Computed values

SnGeSbP(110) surface (P4mm) by r2SCAN+rVV10 -> work function 4.38 eV
CaCoO$_3$(100) surface (Pnma) by DFT-r2SCAN -> work function 5.94 eV
Zr$_6$Ti$_2$Re(010) surface (C2/m) by DFT-r2SCAN -> work function 3.98 eV
Fe$_2$Ni(116) surface (I4/mmm) by DFT-r2SCAN -> work function 4.23 eV
AcBeSi(10$\bar{1}$2) surface (P6$_3$/mmc) by DFT-r2SCAN -> work function 3.08 eV
TiMnCo$_4$Zn$_2$(112) surface (P4/mmm) by DFT-PBEsol -> work function 4.65 eV
chromium diboride(20$\bar{2}$1) surface (P6$_3$/mmc), nonmagnetic calculation by DFT-r2SCAN -> work function 4.43 eV; vs observed: CrB2 (P6/mmm): work function = 3.36 eV (thermionic constant term, thermionic emission)
MnBe$_3$(221) surface (Pm$\bar{3}$m) by DFT-PBEsol -> work function 4.81 eV
cobalt(II) telluride(10$\bar{1}$1) surface (P6$_3$/mmc) by DFT-r2SCAN -> work function 4.89 eV
LiMnIr$_6$(010) surface (Pmmm) by DFT-r2SCAN -> work function 3.03 eV
Li$_2$Ti$_3$Sb$_3$(21$\bar{3}$0) surface (P6$_3$/mcm) by DFT-r2SCAN -> work function 4.70 eV
YTcRu(001) surface (Cmcm) by DFT-r2SCAN -> work function 2.64 eV